Computed values

Task: estimate the DFT-HSE06 result for Ba$_{2}$MoO$_{5}$ [P1].
Answer: calculated energy band gap 3.9 eV

Task: estimate the DFT-HSE06 result for NaYO$_{2}$ (sodium yttrium oxide) [C2/c].
Answer: calculated energy band gap 6.0 eV

Task: estimate the DFT-HSE06 result for BaTeS$_{3}$ [Pnma].
Answer: calculated energy band gap 2.7 eV

Q: What does DFT-HSE06 give for La2MnH6 [Fm-3m]?
A: The calculated energy band gap is 0.0 eV.

Task: estimate the DFT-r2SCAN result for Sr4N2IBr [R-3m].
Answer: calculated energy band gap 2.3 eV

Task: estimate the DFT-r2SCAN result for TaMnGe [P$\bar{6}$2m].
Answer: calculated energy band gap 0.0 eV

Q: What does DFT-r2SCAN give for MgIn$_{2}$GeN$_{4}$ [I$\bar{4}$2m]?
A: The calculated energy band gap is 1.2 eV.

Q: What does r²SCAN+U give for Li3Cr2(PO4)2F2 [P-1]?
A: The calculated energy band gap is 1.2 eV.

Q: What does DFT-r2SCAN give for ZrIrAs [Pnma]?
A: The calculated energy band gap is 0.0 eV.

Q: What does DFT-HSE06 give for Cd$_{2}$V$_{2}$O$_{7}$ (cadmium pyrovanadate) [C2/m]?
A: The calculated energy band gap is 4.0 eV.

Task: estimate the DFT-HSE06 result for Pt$_{2}$S$_{3}$ (platinum sesquisulfide) [Pmmn].
Answer: calculated energy band gap 0.0 eV

Q: What does r²SCAN+rVV10 give for Ga3AlSb4 [P-43m]?
A: The calculated energy band gap is 0.7 eV.